Compound; Case; Theory; Remark; Diffusion activation energy of the defect (charge state +1, 100–400 °C) [eV]
interstitial H in amorphous InGaZnO4 (cooling rate of 3 × 10¹² K/s); mean over samples; HISS + transition-state theory with r2SCAN prefactors; "a learned potential made the glass; the activation energy is too high, to judge by measurements"; 1.30